Calculated properties

Task: estimate the r2SCAN+SOC result for TiIrPt$_{2}$ (space group #123).
Answer: V/N 15 Å³/atom

Task: estimate the PBEsol result for TiAuIn (space group P63/mmc).
Answer: V/N 18 Å³/atom